DFT results

Calculations on a magnesium dopant on a tin site (Mg_Sn) in monoclinic In₄Sn (C2/m, monoclinic) (1-in-6 replacement) with DFT (r2SCAN) yield an electronic DOS in a window of about ±0.4 eV centered on the Fermi energy of 0.431 states/eV per atom.
With DFT (PBEsol), we obtain for cubic Fe₃W (Pm3̄m, cubic) an electronic DOS in a window of about ±0.4 eV centered on the Fermi energy of 1.112 states/eV per atom, a spin polarisation of the electronic states near the Fermi level of -30.14 %, a largest local spin magnetic moment μ_spin of 0.651 μ_B, a magnetocrystalline anisotropy per atom (positive favours an easy axis over an easy plane) of 0.000 meV/atom, a K_MCA (> 0 for an easy axis) of 0.000 MJ/m³ and a mL (most magnetic element) of 0.030 μ_B.
Calculations on the (100) surface of AcZnAsO (P4/nmm) (6.2 Å film) with mTASK yield an ionisation energy of 3.11 eV.
Calculations on neutral hydrogen at an interstitial site (Hᵢ) in EuGe2-type BaSi₂ (supercell of 27 atoms) with DFT (r2SCAN) yield a max. displacement of host atoms of 0.159 Å.